| Crystal | Symmetry | Case | Functional | Ionisation energy of the In acceptor (E_A − E_VBM) [eV] | Depth of the defect's deepest level from the nearer band edge [eV] |
|---|---|---|---|---|---|
| germanium monoarsenide | #176 | substitutional indium impurity at the germanium site | r2SCAN, against HSE06's band edges | 0.46 | 0.46 |